Simulation summary

Compound; Space group; Case; Theory; Remark; Result
bare C54-TiSi2(001); -; "surface Ti atom (bonded to 8 Si, and to Cl of the adsorbate; 0.1 Å above the adsorbate-free surface's top heavy atom; one of 2 alike) beside intact adsorbed MoOCl4, coverage 0.64 per nm²"; r2SCAN on r2SCAN+rVV10 geometries; "the thin slab distorts; the surface is metastable, as it has a lower form; partly dissociated, with a bond stretched by over 18%; at best metastable, as a reacted form is lower; may include a change of magnetic state"; "atoms-in-molecules (AIM) charge on Ti with the core vacancy present and its charge counted 0.93 e; local spin moment of Ti in the presence of the core hole 2.09 μ_B"
β-Si3N4(10-10) with 4.5 NH2 and 4.5 NH per nm²; -; band of the N-H stretch of hydrogen-bonded NH2 bonded to Hf and Si (one mode per cell) at the reacting site after the step N-H* + HfCl4 → N-HfCl3* + HCl, 1.3 nm² cell; r2SCAN+rVV10; the product may have lower forms; "average bond length for the stretching mode 1.041 Å; longitudinal Cartesian force constant between the bonded atoms 30.3 eV/Å²; HB length (H...N) 1.82 Å"
a-In–Ga–Zn–O with cation ratio In:Ga:Zn = 1:4:1; -; "In atom (with a share of the trapped electrons; neighbours O at 2.19, 2.22, 2.23, 2.37 and 2.49 Å; nearest metal Zn at 2.61 Å; 3.01 Å from the defect) at interstitial H (charge -1; as a hydroxyl; nearest metals Ga at 2.2 Å, Ga at 2.7 Å, Ga at 2.7 Å, Ga at 2.8 Å and In at 3.0 Å)"; LAK on r2SCAN geometries; "such values missed their lab check, which had only other elements; a learned potential made the glass; metals trap two of the electrons, and in HSE06 such forms are almost never as stable as charge +1; includes a lasting rearrangement of the glass"; "quadrupole coupling constant C_Q of ¹¹⁵In -335 MHz; quadrupolar asymmetry 0.44"
aqueous-phase hydrolysis of the Si-Ge linkage by water in the Si(GeH₃)(OH)₂-GeH₃ cluster representing SiGe; -; no further explicit waters, etchant at 1 mol/L, direct path with no adduct; ωB97M-V/SMD//B3LYP-D4; this method missed its lab check; "Gibbs free energy of the reactant complex relative to the separated reactants at 25 °C 5.7 kJ mol⁻¹; ΔGTS vs. isolated reactants (Si–O formation + Si–Ge scission + H transfer, T = 25 °C) 123.0 kJ mol⁻¹; ΔG(separated reactants → product complex) at 25 °C -88.3 kJ mol⁻¹"
Al₂O₃ on (0001) GaN; -; "O atom (bonded to 3 Al at 1.81 to 1.88 Å; 5.4 Å from the defect's centre; 3.2 Å into the amorphous Al2O3 from the interface at the Ga face (0001) of GaN) at an O vacancy (charge 0; 1.1 Å into the amorphous Al2O3 from the interface at the Ga face (0001) of GaN) in a stack"; PBEsol ΔSCF on HSE06 geometries; "atoms' shifts narrowly missed their lab check; one small model of the interface; the glass has partly ordered"; O 1s binding energy shift arising from final-state effects, relative to the average line inside the amorphous Al₂O₃ in the absence of the defect -0.26 eV
zinc blende Ge₀.₅Si₀.₅; -; sodium on the silicon site, ordered model, neutral, 1 unpaired electron, 1e20 defects/cm³; HSE06 (partly with r2SCAN force constants) + T-matrix and Boltzmann transport; "the same calculation in r2SCAN missed its lab check; leaves out scattering by the defect's spin or reorientation; may not be converged in the phonon mesh; the change in the bonds probably reaches beyond the atoms calculated; rough, as its spin state depends on the k-points; the real, disordered material conducts heat much less well; rough, as an atom is too loosely held to be harmonic"; "LTC at 300 K with the defect modelled solely by its mass difference ΔM 132 W/m·K; LTC at 300 K with the defect modelled solely by changes in interatomic force constants 30.0 W/m·K"
interstitial Fe near the interface of Si4O5N2 on Si(001); -; 0.2 Å into the Si from interface 2, bonded to 1 N + 4 Si at charge +2, bonded to 1 N + 5 Si at charge -1; TASK; "one site in one model; includes a wider rearrangement of the stack; not converged with the cell's size"; "effective electron correlation energy, U_eff, of the defect in charge state +1 1.90 eV; effective electron correlation energy, U_eff, of the defect in charge state 0 0.56 eV"
O vacancy near the interface of Hf₀.₅Zr₀.₅O₂/SiO₂ on Si(001); -; 0.1 Å into the amorphous Hf0.5Zr0.5O2 from interface 2, the first interface of SiO2 with Hf0.5Zr0.5O2; TASK; "one site in one model; shallow levels aren't counted; the defect moves or rebonds away from this site; includes a wider rearrangement of the stack; a lower structure may be missing"; stable charge q for EV ≤ EF ≤ EC of Si 2 e
wurtzite AlN; P63mc; Ca on Al's site next to Mg on Al's site, charge +1, spin 3/2, about Cs symmetry, nucleus: N with 3 Al at 1.90 to 1.95 Å and 1 Ca at 2.23 Å, 3.76 Å from the atom with the most spin, mean of 2 alike; DFT-HSE06; "a state with opposed spins is lower; the ground state is unsure"; l = 1 component of the spin population in the atom's PAW sphere 0.490 electrons
non-crystalline SrTiO₃; -; reaction Ti-O + HF → Ti-F + H-O of one molecule with one Ti-O bond, at one 1.8 Å bond picked as typical, with the attacked Ti bonded to 4 O, and the leaving O to 1 Ti and 3 Sr at angles of 109°, 114° and 124° to the bond, in the product; r2SCAN+rVV10; "a learned potential made the glass; other bonds change too; the molecule falls apart with no barrier; the attacked bond doesn't fully break"; "Bader effective charge of the Ti being attacked 2.23 e; Bader charge q(O) of the leaving atom -1.32 e; atoms-in-molecules (AIM) net charge of the molecule's fluorine -0.80 e; partial charge (Bader) on the transferred H 0.57 e"
ordered Hf₀.₅Zr₀.₅O₂; Pc, #7; defect pair of tungsten on the hafnium site and yttrium on the hafnium site, polar orthorhombic phase, Hf and Zr in alternate (001) planes, charge 0, spin 1/2, about C1 symmetry, nucleus: Hf with 7 O at 2.08 to 2.22 Å, 3.75 Å from the atom with the most spin; DD-PBE0 on HSE06 geometries; -; Voronoi spin population of the atom 0.002 electrons
uncoated NiAl(110) substrate; -; ordered monolayer of the carboxylic acid C11H5F17O2 (R-COOH → RCOO* + ½ H2, R = 1H,1H,2H,2H-perfluorodecyl), 2.47 molecules per nm², 2 per cell; BEEF-vdW on rev-vdW-DF2 geometries; not checked against measurements; "energy of reaction per attached molecule starting from the unfunctionalised substrate and the gas (negative if downhill) -2.18 eV; substrate workfunction (WF) before SAM deposition 4.88 eV"
non-crystalline ZrSiO₄; -; reaction Si-O + NH3 → Si-NH2 + H-O of one molecule with one Si-O bond, at one 1.64 Å bond picked as typical, with the attacked Si bonded to 4 O, and the leaving O to 1 Si and 2 Zr at angles of 113° and 132° to the bond; r2SCAN+rVV10; "this method missed its lab check on reaction energies; a learned potential made the glass; other bonds change too; the search is unsure in glasses with a metal"; energy of reaction from the separated gas molecule and glass, negative when energetically favored 1.08 eV
Zn atom dissolved interstitially in amorphous GeO₂; -; charge +1, Fermi level at mid-gap, mean over cells' lowest sites; DFT-r2SCAN; "not checked against measurements; a learned potential made the glass; charge or spin leaves the guest in some cells"; "E_sol (ref. bulk Zn) 0.03 eV; E_sol (ref. free Zn atom) -1.44 eV"
a-SiO₂ surface, F surface density 4.1 nm⁻²; -; ligand transfer F* + SiCl(CH3)3 → Cl* + SiF(CH3)3, which hands Cl to a top Si atom (originally bonded to 3 O and 1 F), 1.45 nm² cell; RPBE//r2SCAN+rVV10; "r2SCAN+rVV10 missed its lab check on barriers; one patch of a glass that a learned potential made; the surface is metastable, as it has a lower form"; "barrier height measured from the adsorbed state 2.06 eV; saddle-point energy relative to the separated reactants 2.32 eV; reverse barrier from the adsorbed products 0.79 eV; maximum energy climb along the path through desorption, from any state to a later one 2.32 eV"
monoclinic HfO₂(1̄11) after chlorination, with terminal and bridging Cl densities of 2.3 and 6.9 per nm²; -; recoil ejection of HfCl from the surface, kick along the outward normal to the group HfCl as a whole with ligands that it shared with its neighbours, which has 6 Hf-O, 1 Hf-Cl and 1 Cl-Hf bonds to the surface and whose Hf lies 2.88 Å below the highest atom, 1.31 nm² cell at 0 K, one trajectory after a recoil of 15.58 eV, the departing fragment being the kicked atoms with any ligands that hung on them, less any that have broken away; r2SCAN molecular dynamics; may be off, as the trajectory didn't conserve energy well; "upward displacement of the departing fragment at t = 344.68 fs 6.51 Å; upward displacement of the departing fragment at t = 392.68 fs 7.01 Å"